When WCl5 adsorbed on a full inhibitor layer of bis(dimethylamino)dimethylsilane (bound by SiMe2(NMe2)2 + H* → SiC4H12N* + C2H7N; 2.1 per nm²), less one molecule per cell, on amorphous SiO₂ with 4.1×10¹⁴ OH/cm² (1.45 nm² supercell) is calculated with r2SCAN+rVV10 (remark: a better pose may have been missed; one patch of a glass that a learned potential made; the reference layer relaxed to a lower form; the slab has a lower form), the shortest distance from the molecule's W to an inhibitor's N is 2.42 Å, the height of the precursor's W above the undisturbed layer's top heavy atom is 1.5 Å and the net Bader charge of the adsorbed molecule is -0.16 e. When Al on Si's site next to interstitial F in diamond cubic Si (Fd-3m) (charge 0, C1 symmetry) is calculated with RPBE at r2SCAN's lattice, the bond length F-Si (at the defect, 64-site cell, one k-point) is 1.719 Å and the bond length Al-F (at the defect, 64-site cell, one k-point) is 1.822 Å. When a free-standing 1.78 nm thick (110) film of Mo (#229) (8-atomic-layer-thick film) is calculated with RPBE on rescaled r2SCAN geometries (remark: this method missed its lab check on elements' work functions), the work function is 4.41 eV. We ran scalar-relativistic r2SCAN on the P–Ni pair (neutral atoms, isolated) (best candidate found for the electronic ground state) and found that its highest occupied orbital energy (0.5 Å apart) is -6.15 eV, its highest occupied orbital energy (0.6 Å apart) is -6.71 eV, its highest occupied orbital energy (0.7 Å apart) is -5.24 eV, its highest occupied orbital energy (0.8 Å apart) is -4.98 eV, its highest occupied orbital energy (0.9 Å apart) is -5.08 eV and its highest occupied orbital energy (1 Å apart) is -5.37 eV. We ran r2SCAN+rVV10 on tetragonal (P42/nmc) ZrO2 with Gd on 6.25% of the cation sites and compensating vacancies on 1.56% of the O sites (clamped to the polar phase's (111) plane at +1% biaxial strain, in its own lowest orientation, one quasi-random Zr30Gd2O63 cell) and found that its mean Bader charge of Gd is 2.22 e, its mean Bader charge of Zr is 2.69 e and its mean Bader charge of O is -1.35 e. We ran LAK on r2SCAN geometries on an In atom (bonded to 5 O and 1 H; to 6 O without the defect; 2.22 Å from the defect) at an O vacancy holding two H (charge +2; as one H on metal and a hydroxyl; the missing O was bonded to 3 In and 1 Ga; nearest metals In at 2.1 Å, In at 2.2 Å, Ga at 2.3 Å, In at 2.4 Å and Ga at 3.4 Å) in a-InGaZnO₄ (remark: such values missed their lab check, which had only other elements; a learned potential made the glass) and found that its quadrupole coupling C_Q of ¹¹⁵In is 169 MHz. When the aqueous cleavage of the Si-F bond of SiH(SiH3)2-F (a cluster model of silicon after a halogen's etch) by acid hydrolysis with H3O⁺ (3 further explicit waters, etchant at 1 mol/L, associative path) is calculated with LC-ωPBE-D3(BJ)/SMD//B3LYP-D4 (remark: this method missed its lab check; the change with temperature is unreliable; probably too high, as the hydronium must stay beside the bond), the log10 of the Eyring rate per bond in s⁻¹ (80 °C, 1 mol/L of etchant) is -1.5 and the log10 of the Eyring rate per bond in s⁻¹ (160 °C, 1 mol/L of etchant) is -0.7. We ran rev-vdW-DF2 on scission of surface-bound CH₃C(O)₂CHC(CH₃)O into surface-bound CH₃C(CH)O and CH₃C(O)O on Ru(0001) (remark: this method missed its lab check) and found that its activation barrier from the adsorbed reactant is 0.36 eV. When an O atom (bonded to 3 Ga at 1.83 to 1.88 Å) in a-InGaZnO (In:Ga:Zn = 1:3:2) (no defects, quench #1) is calculated with r2SCAN with semicore states (remark: such values missed their lab check; a learned potential made the glass), the quadrupole coupling C_Q of ¹⁷O is 5.34 MHz. We ran transition-state theory on optB88-vdW//r2SCAN+rVV10 on the reaction [C2H5O]* + MoCl5 → Cl* + [C2H5O]MoCl4 at a full inhibitor layer of ethanol (bound by EtOH + OH* → C2H5O* + H2O; 5.4 per nm²), less one molecule per cell, on amorphous Al₂O₃ with 7.2×10¹⁴ OH/cm² (1.11 nm² supercell, gas pressure 10 Pa) (remark: not checked against measurements; in the adsorbed product the ligand only bridges to the surface; no saddle was found; one patch of a glass that a learned potential made; the products lie above the transition state; the slab has a lower form; with estimated vibrations) and found that its log10 of the net rate per site in s⁻¹, ignoring competing reactions (250 °C) is 1.8, its log10 of the net rate per site in s⁻¹, ignoring competing reactions (400 °C) is 2.6 and its log10 of the net rate per site in s⁻¹, ignoring competing reactions (550 °C) is 2.9. When the Fᵢ–Al_{Ga} center in GaN (charge +1, Cs symmetry, local vibrational mode: the highest of 7) is calculated with PBEsol at r2SCAN's lattice, the harmonic wavenumber is 764 cm-1. We ran RPBE//r2SCAN+rVV10 on the removal of one surface atom as SiH(g) on 2×1 dimer-reconstructed (100) face of Si₀.₅Ge₀.₅, with one H bonded to each dimer atom, once it has adsorbed 0.8 × 10¹⁴ O cm⁻² (1.23 nm² surface cell) (remark: not checked against measurements; a rebuilt layer, which a real surface needn't reach; an upper bound; one random arrangement of the alloy) and found that its removal energy (at the easiest site found, with any ligands taken from the surface) is 4.66 eV. When an unsupported (100) nanosheet comprising 6 cationic layers of orthorhombic Pca21-HfO₂ (polar axis c, 1×2 cell, bare, doped with 1 Ti for Hf per 51 Å² cell, dopants in the second cation layer) is calculated with r2SCAN+rVV10 (remark: this method missed its lab check; the doped film is only metastable with the dopants in the middle), the segregation energy from the film's middle (negative if favorable) is -0.129 eV per Ti. When the Ca–Pb pair (neutral atoms, isolated) (lowest electronic state found, head-on collision, vs. center-of-mass energy) is calculated with scalar-relativistic CCSD(T) (remark: not checked against measurements; lacks spin-orbit coupling, which matters here), the distance of closest approach (at 1 eV) is 2.351 Å, the distance of closest approach (at 3 eV) is 2.161 Å, the distance of closest approach (at 10 eV) is 1.826 Å, the distance of closest approach (at 30 eV) is 1.508 Å and the distance of closest approach (at 100 eV) is 1.174 Å. When the gas-phase reaction RhI3 + H2 → RhHI2 + HI is calculated with ωB97M-V//PBE0-D3(BJ) (remark: not checked against measurements; a ground state's spin is unsure), the reaction enthalpy at 298 K is 38.6 kJ/mol, the Gibbs energy of reaction at 298 K and 1 bar is 27 kJ/mol, the Gibbs energy of reaction at 500 K and 1 bar is 17 kJ/mol and the Gibbs energy of reaction at 700 K and 1 bar is 8 kJ/mol. We ran RPBE on rescaled rev-vdW-DF2 geometries on Si in place of one Ti atom 3.8 Å below the Si/Ti-terminated Ti5Si3(0001) surface (remark: the same calculation in rev-vdW-DF2 missed its lab check on pure metals) and found that its substitution energy (Si taken from solid Si, Ti returned to solid Ti) is 1.63 eV. We ran r2SCAN+rVV10//rev-vdW-DF2 on the reaction Mo((CH3)3CNH2)((CH3)3CN)N* → Mo((CH3)3CN)N* + (CH3)3CNH2* on Mo/N-terminated β-Mo2N(001) (remark: this method puts whole depositions too far uphill; the program warned about an electronic state) and found that its reaction energy (each species adsorbed separately) is -0.08 eV. When a Vac_{Hf} center in monoclinic HfO₂ (charge -1, spin 1/2, about C1 symmetry, nucleus: O with 1 O at 1.32 Å and 2 Hf at 2.17 to 2.36 Å, 1.32 Å from the atom with the most spin) is calculated with DD-PBE0 on HSE06 geometries (remark: the state is in doubt), the isotropic ¹⁷O hyperfine coupling a is -29.8 MHz, the axial ¹⁷O hyperfine coupling b (A∥ = a + 2b) is -55.6 MHz, the quadrupole coupling eQVzz/h of ¹⁷O is -13.9 MHz and the net spin on the atom (in its Voronoi cell) is 0.310 electrons. We ran r2SCAN on r2SCAN+rVV10 geometries on a surface Ta atom (bonded to 5 N, and to N of the adsorbate; 0.4 Å below the adsorbate-free surface's top heavy atom; one of 2 alike) beside intact adsorbed HfCp(NMe2)3 on bare cubic TaN(100), distorted (coverage 0.65 per nm²) (remark: the thin slab distorts; the surface is metastable, as it has a lower form; a bond of the surface opens) and found that its Bader charge of Ta (ground state) is 1.69 e, its Bader charge of Ta (with the core hole, counting its charge) is 1.17 e and its range of the initial-state Ta 4f7/2 shifts over the like atoms (highest less lowest) is 0.11 eV. When gaseous SiHFBrI (name: bromofluoroiodosilane) is calculated with CCSD(T)//ωB97X-D3(BJ), the vertical ionization energy is 10.18 eV and the adiabatic ionization energy is 9.94 eV. When the reaction WF5* → WF4* + F* (further dissociation; following WF6 → WF5* + F*; the grafted W is bonded to four W of the surface) on pristine W(110) surface (1.13 nm² surface cell) is calculated with r2SCAN+rVV10, the W-F distance at the transition state (a bond that the reaction breaks) is 2.00 Å and the lower bound on the transition state's imaginary frequency is 112 cm-1. When O interstitial in an amorphous In-Ga mixed oxide (In:Ga = 2:1 by moles of metal) (at a site where it rests at charge 0 as a peroxide ion, with O bonded to Ga at 1.96 Å, Ga at 2.23 Å, and O bonded to Ga at 1.96 Å, In at 2.28 Å, Fermi level at the conduction band minimum, against ½O2) is calculated with DD-PBE0 (remark: a learned potential made the glass; not checked against measurements, and a related check on crystals missed; one site in one model), the formation energy (charge 0) is 1.22 eV and the formation energy (charge -2) is -0.95 eV. When a Mg_{Si} center in β-SiC (net charge -2 e) is calculated with r2SCAN meta-GGA, the distance from Mg to C (the 4 nearest C) is 2.08 Å and the stretching force constant between Mg and C (the 4 nearest C) is 7.4 eV/Å². When wurtzite-type GaN with indium substituted on 16.7% of the cation sites (0 GPa, one Ga₄₀In₈N₄₈ quasirandom supercell, spatially uniform +P to −P switching through P6_3/mmc) is calculated with r2SCAN meta-GGA (remark: the same calculation in r2SCAN+rVV10 missed its lab check; real films switch at far lower fields), the intrinsic coercive field from the path's steepest slope (forward) is 36.7 MV/cm and the intrinsic coercive field from the path's steepest slope (backward) is 36.6 MV/cm.